Calculated properties

transition-state theory on r2SCAN+rVV10 gives a single Cr adatom on W(100) (remark: this method missed its lab check on barriers; functionals disagree on its spin; the slab's magnetism may be an artefact; the prefactor is assumed, and may be tenfold off) a rate constant kex(25 °C) per path for exchange with a surface atom of 1e-16 s⁻¹, a rate constant kex(100 °C) per path for exchange with a surface atom of 5.9e-11 s⁻¹, a rate constant kex(250 °C) per path for exchange with a surface atom of 0.00022 s⁻¹ and a rate constant kex(400 °C) per path for exchange with a surface atom of 0.97 s⁻¹.

DFT-r2SCAN predicts that a Ga atom (with a share of the trapped electrons; neighbours O at 1.93, 1.98 and 1.98 Å; nearest metal In at 2.66 Å; 1.83 Å from the defect) at an O vacancy (charge 0; the missing O was bonded to 1 In and 2 Ga; nearest metals In at 1.8 Å, Ga at 1.8 Å, Ga at 3.0 Å, Ga at 3.1 Å and Ga at 3.5 Å) in amorphous InGaO_x (In/Ga = 1/5) (remark: such values missed their lab check; a learned potential made the glass; the sign means little, as η is near 1) has a quadrupole interaction constant C_Q of the ⁷¹Ga nucleus of 23.6 MHz and an asymmetry parameter of the nuclear quadrupole interaction of 0.98.

DFT (LDA) predicts that wurtzite-structure GaN containing 16.7 at.% strontium and 16.7 at.% germanium relative to total cations (fully relaxed, one Ga32Sr8Ge8N48 SQS, uniform switching through the layered hexagonal (P6_3/mmc) structure) (remark: the same calculation in r2SCAN+rVV10 missed its lab check; real films switch at far lower fields) has an intrinsic switching field from the maximum slope of the energy path, forward of 46.9 MV/cm and a homogeneous-switching coercive field from the path's steepest slope, backward of 46.8 MV/cm.

DFT-r2SCAN predicts that Sb migration by the vacancy mechanism in OsAl (Pm-3m) (on Al's site, paired with a vacancy of Al, rich limits set by the pure elements or spontaneous vacancies, ignoring other compounds) (remark: this method missed its lab check; an upper bound; diffusion in real samples may be far faster) has a Q with thermal equilibrium vacancies (Os-rich limit) of 5.97 eV and a Q with thermal equilibrium vacancies (Al-rich limit) of 6.85 eV.

DFT-r2SCAN predicts that polar orthorhombic (Pca21) ZrO2 with Al on 3.12% of the cation sites and Cl on 1.56% of the anion sites (stress-free, one quasi-random Zr31AlO63Cl cell, single domain, axis 1 the long one and 3 along the polarization as counted from fluorite) (remark: not checked against measurements) has a piezoelectric strain coefficient d33 of -2.2 pm/V, a piezoelectric strain coefficient d31 of -6.0 pm/V, a piezoelectric strain coefficient d32 of -3.0 pm/V, a piezoelectric strain coefficient d15 of -5.8 pm/V, a piezoelectric strain coefficient d24 of 8.0 pm/V and a d33,f (clamped film, along c) of -4.56 pm/V.

PBEsol ΔSCF on r2SCAN geometries predicts that the (Hf_{Al}–V_{Al}) defect complex in rhombohedral lanthanum aluminate (R-3c, No. 167) (charge -2, atom: Hf with 6 O at 1.96 to 2.03 Å, part of the defect) (remark: such values missed their lab check, which had only other elements; the frozen core may make Hf's shifts 10 to 20% too large) has a Hf 4f binding energy minus that of hafnium substituting for aluminum in charge state +1 of -0.51 eV.

PBEsol on r2SCAN geometries gives Be migration by the interstitial mechanism in VN (P-6m2) (remark: not checked against measurements) a migration barrier in all three dimensions of 5.11 eV and a highest saddle-point energy along the Be diffusion path relative to bulk Be of 7.07 eV.

DFT-HSE06 predicts that interstitial O near the interface of SiO2 on the polar faces of 4H-SiC (0.6 Å into the amorphous SiO2 from interface 2, the C face, (000-1), of 4H-SiC against SiO2, bonded to 1 C + 2 Si at charge +2, bonded to 2 Si at charge -2) (remark: one site in one model; shallow levels aren't counted) has a stable charge state in the p-type limit (EF at the top of the 4H-SiC valence band) of 0.00 e and a stable charge state at the CBM of 4H-SiC of -2 e.

PBEsol ΔSCF on r2SCAN+rVV10 geometries gives a C atom (bonded to 3 H and C; C-C 1.55 Å) of intact adsorbed ZnEt2 on (0001) surface of AlN with three fluorine atoms for every four outermost aluminum atoms (adsorbate coverage of 1.00 per nm²) (remark: not checked against measurements; the slab has an unscreened polarization field; at best metastable, as a reacted form is lower; a bond of the surface opens) a ΔBE(C 1s) relative to the C bonded to 3 H and C in gaseous diethylzinc of 0.99 eV.

r2SCAN+rVV10 gives the reaction Si-H* + InCp → Si-In* + CpH (ligand exchange on a hydrogen-ended surface) on 2×1-reconstructed Si(100) surface with each dimer atom capped by a single hydrogen atom (in-plane supercell area of 1.18 nm²) (remark: its k-points omit Γ, so the gap may be too wide) a vacuum-referenced highest occupied level of the unreacted slab of -5.25 eV, a slab LUMO energy relative to vacuum before the reaction step of -3.56 eV and an energy of the slab's highest occupied state with respect to vacuum after reaction and desorption of any gaseous byproduct of -4.79 eV.

DFT-r2SCAN predicts that wurtzite-structure AlN containing 16.7 at.% zinc and 16.7 at.% silicon relative to total cations ((0001) film, biaxial strain ε = +1%, one Al32Zn8Si8N48 quasirandom cell, lowest-lying unconstrained +P to −P path found, 48 f.u.) (remark: not checked against measurements) has a ferroelectric switching energy barrier of 87.9 meV per formula unit.

harmonic transition-state theory on rev-vdW-DF2 predicts that the reaction CH3OH* → CH3* + OH* on Ru(0001) precovered with 2.9 tmm per nm² (1.02 nm² cell, tmm: trimethylenemethane) (remark: this method missed its lab check on clean surfaces' barriers; a lower path, on which other bonds change too, may exist; only an estimate, as no saddle converged) has a base-10 logarithm of the forward reaction rate constant in s⁻¹ at 200 °C of -8.0, a base-10 logarithm of the forward reaction rate constant in s⁻¹ at 300 °C of -4.8, a base-10 logarithm of the forward reaction rate constant in s⁻¹ at 400 °C of -2.5, a log10(k_rev/s⁻¹) at 300 °C, per site at unit coverages of -8.2 and a log10(reaction probability per collision from the gas) at 300 °C, site blocking by the layer ignored of -17.6.